DFT results

| formula | case | theory | remark | bond length O-C [Å] | bond length O-Hf [Å] | height above the adsorbate-free surface's top heavy atom [Å] |
|---|---|---|---|---|---|---|
| amorphous SiO2 with 4.1 F atoms/nm² | O atom (in C4H12HfO4; bonded to C and Hf; one of 3 alike) of reacted Hf(OMe)4 (split into C3H9HfO3 (on O) and CH3O (on Si)), coverage 0.69 per nm² | r2SCAN+rVV10 | one small patch, and a learned potential made the glass; the surface is metastable, as it has a lower form; other products may be lower | 1.42 | 1.95 | -1.0 |